{"formula": "first intermediate in the aqueous cleavage of the Si-O bond of Si(OH)2F-OSi(OH)3 (a cluster model of SiO2) by HF with HCl", "case": "3 further explicit waters, etchant at 1 mol/L, its parts already together, associative path; at this point: adduct", "xc": "ωB97M-V/SMD//B3LYP-D4", "WBI(Si–O_leaving)": 0.65, "q_IAO(central Si) [e]": 1.96, "IAO atomic charge on the departing O atom [e]": -1.02}
{"formula": "bare monoclinic HfO2(001)", "case": "surface O atom (bonded to H and 2 Hf; donating an H bond to O; level with the adsorbate-free surface's top heavy atom) beside reacted MeOH (split into CH3O (on Hf) and H (on O)), coverage 0.95 per nm²", "xc": "r2SCAN ΔSCF on r2SCAN+rVV10 geometries", "remark": "its lab check passed, but had no case like this; the surface is metastable, as it has a lower form; other products may be lower", "oxygen 1s ionisation energy referred to the adsorbate-free surface's vacuum level after calibration against a single measured line [eV]": 537.44, "XPS chemical shift of O 1s from the substrate component [eV]": 1.39, "initial-state component of the O 1s binding energy shift with respect to the substrate line [eV]": 0.42, "final-state contribution to the O 1s core-level shift relative to the substrate peak [eV]": 0.97}
{"formula": "C2H4 adsorbed on Cu(111)", "xc": "rev-vdW-DF2", "closest C(ads)–Cu(surf) contact [Å]": 2.24, "d_C–H of the adsorbed species [Å]": 1.09, "length of the C–C bond in the adsorbed state [Å]": 1.38}
{"formula": "gas-phase dissociative electron attachment e⁻ + GaCl(OiPr) → Ga(OiPr) + Cl⁻", "xc": "ωB97M-V//ωB97X-D3(BJ)", "remark": "not checked against measurements", "thermochemical threshold at 0 K [eV]": -1.48}
{"formula": "reaction of the SiGe oxide model cluster Si(OH)3-OGe(OH)3 with HF and H3O⁺ in water that breaks the Si–O bond", "case": "reactants plus 3 explicit H2O, preformed etchant complex conc. 1 M, associative mechanism", "xc": "ωB97M-V/C-PCM//B3LYP-D4", "remark": "this method missed its lab check; in ωB97M-V/SMD it lies below a neighboring minimum, so is no barrier from that side", "Gibbs free energy of the second transition state (H transfer) relative to the separated reactants at 25 °C [kJ/mol]": 27.8}
{"formula": "amorphous Si3N4 with 4.3 NH2 and 4.3 NH per nm²", "case": "reaction Ru(chd)(CO)3 → Ru(chd)(CO)2* + CO (Ru(chd)(CO)3 = tricarbonyl(1,3-cyclohexadiene)ruthenium) at a full inhibitor layer of acetylacetone (enol) (bound by Hacac + NH2* → C5H7O2* + NH3; 3.4 per nm²), less one molecule per cell,, 1.16 nm² cell, gas at 10 Pa", "xc": "transition-state theory on rev-vdW-DF2//r2SCAN+rVV10", "remark": "not checked against measurements; a lower path may exist; from a constrained structure, not a true saddle; its edge-sharing tetrahedra may be unusually reactive; one patch of a glass that a learned potential made; the slab has a lower form; with estimated vibrations", "log10 of the net rate per site in s⁻¹ at 150 °C, ignoring competing reactions": -22.7, "log10 of the net rate per site in s⁻¹ at 250 °C, ignoring competing reactions": -18.5, "log10 of the net rate per site in s⁻¹ at 350 °C, ignoring competing reactions": -15.7}
{"formula": "H transfer from adsorbed CH2CHCCH to the Ni/Si-terminated NiSi(010) surface (unit cell with b < a < c) to give CHCHCCH* and H*", "xc": "rev-vdW-DF2", "carbon-hydrogen distance in the activated complex (bond being broken) [Å]": 1.64, "imaginary frequency of the transition state (magnitude, rigid slab) [cm-1]": 681, "total net Bader charge of the adsorbed species in the TS geometry [e]": -2.08, "ZPE correction to the forward barrier [eV]": -0.18}
{"formula": "clean Si-Co-Si trilayer-terminated CoSi2(111)", "case": "N atom (in C6H18N3Sn; bonded to 2 C and Sn, and to Si of the surface; one of 2 alike) of reacted Sn(NMe2)4 (split into C6H18N3Sn (on Co and Si) and C2H6N (on Si)), adsorbate coverage of 0.91 per nm²", "xc": "r2SCAN ΔSCF on r2SCAN+rVV10 geometries", "remark": "its lab check passed, but had no case like this; other products may be lower", "binding energy of the N 1s photoemission line (zero at the Fermi level, calibrated using one measured line) [eV]": 398.86}
{"formula": "W (tungsten)", "sg": "Im-3m", "case": "migration of the Ge_W–V_W pair, path: the lowest for long-range travel", "xc": "RPBE", "remark": "the same calculation in PBEsol missed its lab check", "activation volume for migration (positive when the barrier increases with pressure) [Å³]": 0.4, "rate of change of the diffusion barrier with equibiaxial tensile strain in the (110) plane, lowest value over orientations [meV/%]": -73, "biaxial strain sensitivity of the activation energy for migration, (110) plane, tension positive, signed maximum over orientations [meV/%]": 45, "lower limit over orientations of the slope of hopping barrier versus tensile strain, uniaxial loading along [100] [meV/%]": -12, "maximum strain derivative of the migration barrier over orientations, uniaxial stress along [100] (tensile strain positive) [meV/%]": 2}
{"formula": "bare molybdenum(110)", "case": "reaction MoO2Cl2 → MoO2Cl* + Cl* at a full inhibitor layer of CF3COOH (bound by CF3COOH → C2OF3* + O* + ½ H2; 3.9 per nm²), at a gas pressure of 10 Pa, in a 1.54 nm² simulation cell", "xc": "transition-state theory on rev-vdW-DF2//r2SCAN+rVV10", "remark": "not checked against measurements; the product can fall back, so it assumes a further step that takes 1 s; with estimated vibrations", "log10 of the net rate per site in s⁻¹ at 250 °C, ignoring competing reactions": -11.1, "log10 of the net rate per site in s⁻¹ at 400 °C, ignoring competing reactions": -11.8, "log10 of the net rate per site in s⁻¹ at 550 °C, ignoring competing reactions": -12.2}
{"formula": "interstitial C atom at the (310) boundary of a Σ5 [001] symmetric tilt bicrystal of CsCl-type RuAl", "case": "solute coverage 1.18 atoms/nm²", "xc": "LAK + Landauer transport", "remark": "the same calculation in r2SCAN missed its lab check on pure metals' clean boundaries; may not be converged", "additional specific resistance due to the solute [fΩ m²]": -0.24, "resistance-area product [fΩ m²]": 2.33, "average reflection probability R [%]": 75.2, "specific Landauer conductance (per unit area) [×10¹⁵ S/m²]": 0.3231}
{"formula": "interstitial H in a TaN(001)/a-HfO2/TaN(001) stack with an excess of 4.8 O per nm²", "case": "1.8 Å from the outermost electrode layer at interface 1, areal density 8.0×10¹³ cm⁻²", "xc": "GGA-PBEsol", "remark": "one site in one model; only its sign was checked against measurements", "ΔΦB,n (> 0 when the effective work function increases) [eV]": 0.07}
{"formula": "zinc-blende gallium(III) phosphide", "sg": "F-43m", "case": "Sn_P, charge -1, defect conc. 1E20 cm-3, w/o free-carrier scattering", "xc": "HSE06 (partly with r2SCAN force constants) + T-matrix and Boltzmann transport", "remark": "the same calculation in r2SCAN missed its lab check on dopants that give free carriers", "lattice thermal conductivity κL at 300 K in the mass-only approximation for defect scattering [W/m·K]": 49.3}
{"formula": "decomposition of surface-bound CH3C to CH3* and a carbon adatom on Si-terminated C54 TiSi2 (111)", "xc": "RPBE//rev-vdW-DF2", "activation barrier relative to the adsorbed reactant [eV]": 1.24}
{"formula": "regular C-C bond with added F near the interface of SiO2 on the polar faces of 4H-SiC (model 4)", "case": "depth 1.1 Å in the 4H-SiC, SiO2 on Si-face (0001), interface 1", "xc": "r²SCAN", "remark": "one site in one model; the passivant doesn't stay bonded at the defect; not checked against measurements", "binding energy with respect to atomic F (positive = exothermic binding), q = -1 → -1 [eV]": 5.49, "binding energy with respect to free atomic fluorine for a mid-gap Fermi level in 4H-SiC (positive means favourable) [eV]": 3.04, "energy gain on capture of a neutral F atom from vacuum (Fermi level at the 4H-SiC conduction-band minimum, positive if exothermic) [eV]": 4.34}
{"formula": "RhF3 adsorbed on RhSi(011) (MnP type, b < a < c setting) with Si termination", "xc": "r2SCAN+rVV10//rev-vdW-DF2", "remark": "the same calculation in rev-vdW-DF2 missed its lab check", "adsorption energy (negative values indicate binding) [eV]": -5.48, "E_form (ref. Rh(s), HF(g), H2(g)) [eV]": -0.76}
{"formula": "amorphous In-Ga-Zn-O (In:Ga:Zn = 2:1:1)", "case": "O atom (bonded to 2 In and 1 Ga at 1.87 to 2.14 Å), non-defective cell, melt-quench realization 6", "xc": "r²SCAN", "remark": "such values missed their lab check; a learned potential made the glass", "C_Q(¹⁷O) [MHz]": 5.05, "asymmetry parameter η of the electric field gradient tensor": 0.51}
{"formula": "slab model of the orthorhombic Pca21 ZrO2 (111) surface (free-standing, 3 cation layers)", "case": "polarization along c, H2O adsorbed on both sides, 4 per side per 46 Å² surface cell", "xc": "r2SCAN on r2SCAN+rVV10 geometries", "remark": "not checked against measurements; some molecules are loosely bound and turn easily; sensitive to the arrangement of H", "vacuum level step across the film (positive-polarization side minus negative-polarization side) [eV]": -0.50}
{"formula": "process WF5Cl(g) + e⁻ → WF4Cl(g) + F⁺(g) + 2e⁻", "xc": "ωB97M-V//ωB97X-D3(BJ)", "remark": "not checked against measurements", "thermochemical threshold at 0 K [eV]": 21.96}
{"formula": "antimonselite (antimony triselenide)", "case": "Ga_Sb, at the 4c position, 5 × Se at ⟨d⟩ = 2.84 Å", "xc": "HSE", "remark": "a charge may not be stable; a lower state may be missing", "transition level ε(0/2-) measured from the VBM [eV]": 1.25, "transition level ε(0/2-) measured down from the CBM [eV]": 0.21}
{"formula": "Al(N(CH3)3) adsorbed on Ru(0001)", "xc": "rev-vdW-DF2", "remark": "this method missed its lab check", "formation energy referenced to solid Al and gas-phase CH4, NH3 and H2 [eV]": 0.19}
{"formula": "amorphous In-Ga-Zn-O (In:Ga:Zn = 4:1:1)", "case": "O atom (bonded to 3 In and 1 Zn; 2.53 Å from the defect) at interstitial H (charge +1; as a hydroxyl; nearest metals Zn at 2.4 Å, In at 2.5 Å, In at 2.6 Å, In at 2.7 Å and In at 2.7 Å)", "xc": "r²SCAN", "remark": "such values missed their lab check; a learned potential made the glass", "C_Q(¹⁷O) [MHz]": 3.94, "asymmetry parameter η of the electric field gradient tensor": 0.23}
{"formula": "transition state of the gas-phase ligand exchange Ru(CH3)Cp(CO)2 + AlH3 → RuH(CH3)(CO)2 + AlH2Cp", "case": "elementary reaction 2 of 2 in the spin-singlet route", "xc": "ωB97X-D3(BJ)", "Al–C distance (bond formed in the reaction) [Å]": 2.22, "MBO of the Al–C bond that forms in the reaction": 1.96}
{"formula": "the bcc Ta(110) / fcc Ir(111) junction", "case": "listed from the bottom up, matched at 5:6 surface cells, strained by up to 0.6%, each crystal's close-packed rows turned from the last one's by 19°", "xc": "PBEsol + Landauer transport", "remark": "the same calculation in r2SCAN missed its lab check; an idealized interface", "resistance-area product [fΩ m²]": 0.746, "average probability that an electron coming from the lower Ta is reflected [%]": 55.8, "mean electron reflection probability for incidence from the upper Ir [%]": 59.6, "specific Landauer conductance (per unit area) [×10¹⁵ S/m²]": 0.7735}